DFT results

DFT-LDA run on VRhSb (vanadium rhodium antimonide) (No. 216), at a pressure of 7.5 GPa finished: V/N = 16.9 A^3/atom
DFT-LDA run on YScGaN3 (P3m1), +0.5% uniaxial strain along [1-100] finished: V/N = 11.3 A^3/atom
PET-MAD-S 1.6 (machine-learned potential) run on RaZrO3 (radium zirconium oxide) (No. 221) finished: V/N = 15.6 A^3/atom
GGA-PBEsol run on ordered AgInSe1.5S0.5 (No. 5) finished: V/N = 26.3 A^3/atom